Calculated properties

* tetragonal intermetallic TiNb(110) slab (space group P4/mmm, #123), 9.7-Å-thick slab: SOGGA DOS within ~0.2 eV of E_F 1.625 states/eV per atom
* hexagonal intermetallic Y3RhAl3Sn2 (space group P-62m, #189): DFT (PBEsol) DOS within ~0.2 eV of E_F 0.270 states/eV per atom, polycrystalline shear modulus in the Voigt-Reuss-Hill approximation 60.56 GPa, VRH Young's modulus 147.9 GPa, second-order elastic constant C11 145.3 GPa, second-order elastic constant C12 48.08 GPa, second-order elastic constant C13 61.49 GPa
* Mn4Fe2PtNi3 (space group P4mm), (110) surface, 4.0 Å film: HISS DOS within ~0.2 eV of E_F 0.206 states/eV per atom, spin polarisation near the Fermi level 18.88 %, largest single-site spin moment (m_max) 4.326 μ_B
* tetragonal nickel bismuth oxide NiBi2O6(001) slab (space group P4_2/mnm, #136), 14.7-Å-thick slab: HSE06 hybrid DFT DOS within ~0.2 eV of E_F 0.088 states/eV per atom, spin polarisation near the Fermi level 92.39 %, largest single-site spin moment (m_max) 1.654 μ_B
* monoclinic intermetallic Y2ZnSn(100) slab (space group P2_1/m, #11), 11.2-Å-thick slab: DFT (PBEsol) DOS within ~0.2 eV of E_F 1.141 states/eV per atom
* CrRu5Si4 (space group P4/mmm): DFT-LDA (remark: not the ground state) DOS within ~0.2 eV of E_F 0.424 states/eV per atom, largest single-site spin moment (m_max) 0.529 μ_B
* tetragonal Ni5SiSe2 (space group I4/mmm, #139), ultrathin sheet, 3-layer slab: HSE06+D3(BJ) DOS within ~0.2 eV of E_F 0.390 states/eV per atom
* tetragonal intermetallic Ta8Au(110) slab (space group I4/mmm, #139), 6.8-Å-thick slab: r2SCAN+SOC DOS within ~0.2 eV of E_F 1.183 states/eV per atom
* UWC2 (space group Pnma), (001) surface, 5.5 Å film: DFT (PBEsol) DOS within ~0.2 eV of E_F 1.180 states/eV per atom
* tetragonal intermetallic Au5Cu3(110) slab (space group P4/mmm, #123), 4.0-Å-thick slab: AM05 DOS within ~0.2 eV of E_F 0.293 states/eV per atom
* Mg2RuGa (space group P63/mmc), (10-10) surface, 11.2 Å film: HSE06 hybrid DFT DOS within ~0.2 eV of E_F 0.491 states/eV per atom
* YMnFeSi2 (space group I-4m2): DFT (PBEsol) DOS within ~0.2 eV of E_F 0.473 states/eV per atom, spin polarisation near the Fermi level -12.84 %, polycrystalline shear modulus in the Voigt-Reuss-Hill approximation 82.64 GPa, VRH Young's modulus 209.6 GPa, second-order elastic constant C11 239.9 GPa, second-order elastic constant C12 110.2 GPa
* FeNi4Al (space group C2/m): HSE06 hybrid DFT DOS within ~0.2 eV of E_F 0.265 states/eV per atom, spin polarisation near the Fermi level -9.98 %, largest single-site spin moment (m_max) 3.404 μ_B
* monoclinic calcium phosphide CaP3(110) slab (space group C2/m, #12), 10.6-Å-thick slab: DFT (PBEsol) DOS within ~0.2 eV of E_F 0.409 states/eV per atom
* tetragonal titanium vanadium arsenide TiVAs(100) slab (space group P4/nmm, #129), 10.6-Å-thick slab: vdW-DF2 DOS within ~0.2 eV of E_F 0.829 states/eV per atom
* orthorhombic intermetallic Mg6Sn5Bi(001) slab (space group Immm, #71), 14.5-Å-thick slab: r2SCAN+D3(BJ) (remark: doubtful: the cells may differ in a second way, such as a distortion that only some of them made, so their differences needn't come from the stated change) DOS within ~0.2 eV of E_F 0.393 states/eV per atom
* titanium rhodium germanide TiRhGe, (11-20)-oriented slab, around 9 Å in thickness, indices relative to the ordered structure's axes, outermost Rh exchanged for Ir: HSE06 hybrid DFT DOS within ~0.2 eV of E_F 0.541 states/eV per atom
* MoVC2 (space group P-3m1), (10-10) surface, 9.9 Å film: DFT-LDA DOS within ~0.2 eV of E_F 0.586 states/eV per atom
* monoclinic gold silver germanide Au6Ag5Ge(010) slab (space group C2/m, #12), 13.0-Å-thick slab: HSE12s DOS within ~0.2 eV of E_F 0.235 states/eV per atom
* CN, (010)-oriented slab, roughly 11 Å in thickness, outermost C sites occupied by Ge: WC DOS within ~0.2 eV of E_F 0.186 states/eV per atom
* tetragonal barium calcium antimonide BaCaSb(100) slab (space group P4/nmm, #129), 4.9-Å-thick slab: r2SCAN meta-GGA DOS within ~0.2 eV of E_F 1.439 states/eV per atom
* WNi2Cu (space group P4/mmm), (110) surface, 7.5 Å film: WC DOS within ~0.2 eV of E_F 0.714 states/eV per atom
* trigonal intermetallic Ni2AuCuSn4(10-10) slab (space group P-3m1, #164), 7.0-Å-thick slab: HSE06 hybrid DFT DOS within ~0.2 eV of E_F 0.483 states/eV per atom
* intermetallic ZnInGa, (001)-oriented slab, around 12 Å in thickness, indices relative to the ordered structure's axes, outermost Ga exchanged for Pb: HSE03 DOS within ~0.2 eV of E_F 0.341 states/eV per atom
* tetragonal intermetallic IrCo5Ni (space group I4mm, #107): HSE06 hybrid DFT DOS within ~0.2 eV of E_F 0.441 states/eV per atom, spin polarisation near the Fermi level -43.53 %, largest single-site spin moment (m_max) 2.109 μ_B
* tetragonal intermetallic SrSc4Zn5(101) slab (space group P4/mmm, #123), 10.0-Å-thick slab: BEEF-vdW DOS within ~0.2 eV of E_F 1.129 states/eV per atom
* orthorhombic intermetallic Pt6AuCu5(001) slab (space group Immm, #71), 11.6-Å-thick slab: r2SCAN meta-GGA (remark: doubtful) DOS within ~0.2 eV of E_F 0.867 states/eV per atom
* NbRu3Ge2 (space group P4/mmm): vdW-DF-cx DOS within ~0.2 eV of E_F 0.568 states/eV per atom
* V2Ir3Al (space group P4/mmm), (110) surface, 3.9 Å film: HSE06 hybrid DFT DOS within ~0.2 eV of E_F 0.633 states/eV per atom
* orthorhombic zirconium molybdenum silicide ZrMoSi(001) slab (space group Pnma, #62), 16.3-Å-thick slab: DFT-LDA DOS within ~0.2 eV of E_F 0.570 states/eV per atom
* rhombohedral intermetallic Pt2Sn5(10-11) slab (space group R-3m, #166), 11.7-Å-thick slab: optB86b-vdW DOS within ~0.2 eV of E_F 0.462 states/eV per atom
* PtPd8Sn2, (001) film, about 12 Å thick (on the ordered crystal's own axes): HSE06 hybrid DFT DOS within ~0.2 eV of E_F 0.304 states/eV per atom